Calculated properties

clean (111) surface of copper, C atom (bonded to 3 H and C) of intact adsorbed EtOH, 1.14 nm⁻² coverage by r2SCAN ΔSCF on r2SCAN+rVV10 geometries (remark: not checked against measurements) → initial-state part of the C 1s shift (relative to C bonded to 3 H and C in gaseous EtOH, after adding the adsorbate-free surface's work function) 1.33 eV